YHf2Zr in Pmm2, neutral Hf-on-Zr antisite, 32-atom cell, from the pure elements by PBEsol => formation energy E_f 0.0 eV
cubic CsI, neutral missing iodine atom (v_I), in the cesium-rich limit, using a cell of 32 atoms by PBE => formation energy E_f 0.3 eV
cubic SrTiO3, neutral oxygen interstitial (O_i), 40-site supercell, all Δμ = 0 relative to the elemental phases by PBE => formation energy E_f 3.9 eV
tetragonal PtCuAl2 in P4/mmm, #123, neutral missing platinum atom (v_Pt), 32-site supercell, all Δμ = 0 relative to the elemental phases by PBEsol => formation energy E_f 2.0 eV
cobalt blue (CoAl2O4), neutral missing cobalt atom (v_Co), 28-site supercell, all Δμ = 0 relative to the elemental phases by PBE (remark: doubtful: it includes the strain energy of another functional's geometry) => formation energy E_f 2.2 eV
monoclinic PtPdTe2S2 in Pm, #6, neutral missing sulfur atom (v_S) (next to 2 Pd and 1 Pt), 24-site supercell, all Δμ = 0 relative to the elemental phases by PW91 (remark: doubtful: it includes the strain energy of another functional's geometry) => formation energy E_f 1.3 eV
anti-NiAs-type RhB, neutral carbon interstitial (C_i), in the boron-rich limit, using a cell of 32 atoms by PBEsol => formation energy E_f 4.7 eV
monoclinic WMoS3Se in Cm, #8, neutral missing selenium atom (v_Se), 36-site supercell, all Δμ = 0 relative to the elemental phases by r²SCAN+rVV10 (remark: doubtful: it includes the strain energy of another functional's geometry) => formation energy E_f 2.6 eV
orthorhombic Y3Sc4InN8 in Pmmm, #47, neutral missing nitrogen atom (v_N) (next to 4 Sc and 2 Y), 32-site supercell, all Δμ = 0 relative to the elemental phases by PBEsol => formation energy E_f 3.4 eV
orthorhombic Ta2NbSi6 in C222, #21, neutral silicon antisite on the tantalum site (Si_Ta), 36-site supercell, all Δμ = 0 relative to the elemental phases by PBE => formation energy E_f 4.3 eV
rhombohedral ordered In0.25Ga0.75P in R3m, #160, neutral gallium antisite on the phosphorus site (Ga_P) (site 3 of 4), 32-site supercell, all Δμ = 0 relative to the elemental phases by PBEsol => formation energy E_f 2.2 eV
Na2CO3 in P-1, neutral C vacancy, 36-atom cell, from the pure elements by r²SCAN+D3(BJ) (remark: doubtful: it includes the strain energy of another functional's geometry) => formation energy E_f 6.8 eV
Ge2PbC3 in P3m1, neutral Cu interstitial, 24-atom cell, from the pure elements by PBEsol => formation energy E_f 3.4 eV
GaS, neutral missing sulfur atom (v_S) in a sheet, in the gallium-rich limit, using a cell of 36 atoms by PBE => formation energy E_f 1.4 eV
monoclinic Ta3NbN4O4 in Cm, #8, neutral missing oxygen atom (v_O) (site 4 of 4), 36-site supercell, all Δμ = 0 relative to the elemental phases by LDA (remark: doubtful: it includes the strain energy of another functional's geometry) => formation energy E_f 6.5 eV
tetragonal YNi2B2C in I4/mmm, #139, neutral boron interstitial (B_i), 30-site supercell, all Δμ = 0 relative to the elemental phases by SevenNet-0 (machine-learned potential) => formation energy E_f 1.1 eV